DFT results

Compound  Space group  Method  Remark  Enthalpy of mixing ΔH_mix from the F4̄3m end members HgTe and BeTe [meV/atom]
Hg₃BeTe₄  P4̄3m  WC  doubtful: it includes the strain energy of another functional's geometry  31.63